Computed values

| compound | symmetry | method | formation energy [eV per atom] |
|---|---|---|---|
| MgCdZnSe3 | Cm | PBEsol | -0.81 |
| CoAuAgIn2 | P3m1 | PBEsol | 0.06 |
| ZrTiCu | P4/nmm | PBEsol | -0.13 |
| MgZn5S6 | Pmm2 | PBEsol | -0.92 |